We ran r2SCAN meta-GGA on the (0001) surface of TiNbIrPtB5 (P-3m1) and found that its work function is 5.2 eV.